orthorhombic LiZr₄In [Cmmm]
functional: DFT-LDA
DOS near EF (about ±0.2 eV): 0.901 states/eV per atom

orthorhombic GaAl₂BSb₄ [Imm2]
functional: GGA-PBEsol
DOS near EF (about ±0.2 eV): 0.453 states/eV per atom

tetragonal Y₄LuSb₅ [I4/m]
functional: r2SCAN meta-GGA
DOS near EF (about ±0.2 eV): 0.114 states/eV per atom

orthorhombic zirconium monosilicide (ZrSi) [Cmmm]
functional: optB88-vdW
DOS near EF (about ±0.2 eV): 0.441 states/eV per atom
Fermi velocity averaged over the Fermi surface: 4.528 10⁵ m/s

orthorhombic Nb₅Ag₃ [Cmm2]
functional: rMS-RPBEl
DOS near EF (about ±0.2 eV): 0.814 states/eV per atom

trigonal CaRh₂O₆ [P3̄1m], in the SrRh₂O₆ lattice
functional: PBEsol+SOC
DOS near EF (about ±0.2 eV): 0.900 states/eV per atom
largest on-site spin moment: 0.597 μ_B
maximum absolute m_orb over all atomic sites: 0.006 μ_B

UCo2Ge2 [I4/mmm], +2.4% biaxial strain in the (001) plane
functional: OFR2
remark: doubtful: the run may have ended in a false, metastable or unconverged electronic or spin state
DOS near EF (about ±0.2 eV): 0.771 states/eV per atom
DOS spin polarization near EF: 20.61 %
largest on-site spin moment: 2.036 μ_B

monoclinic gallium arsenide (GaAs) [P2/m]
functional: r2SCAN meta-GGA
DOS near EF (about ±0.2 eV): 0.436 states/eV per atom
Fermi velocity averaged over the Fermi surface: 12.58 10⁵ m/s

cubic Ni₂AuSn [F4̄3m], in the Ni₂CuSn lattice
functional: LDA (VWN)
DOS near EF (about ±0.2 eV): 0.494 states/eV per atom
Fermi velocity averaged over the Fermi surface: 6.987 10⁵ m/s
largest on-site spin moment: 0.000 μ_B

TiRh2Al5 [Cm], -0.8% uniaxial strain along [001]
functional: HSE06 hybrid DFT
DOS near EF (about ±0.2 eV): 0.379 states/eV per atom

orthorhombic Y₄PtGa₃ [Imm2]
functional: DFT-LDA
DOS near EF (about ±0.2 eV): 0.751 states/eV per atom

TiMnTe4 [P-3m1], +1.5% biaxial strain in the (0001) plane
functional: rev-vdW-DF2
DOS near EF (about ±0.2 eV): 0.633 states/eV per atom
DOS spin polarization near EF: -24.14 %
largest on-site spin moment: 2.874 μ_B
magnetocrystalline anisotropy energy (positive for an easy axis): 0.346 meV per atom
Ku: 2.126 MJ/m³
orbital moment m_orb of the most strongly magnetic element: 0.076 μ_B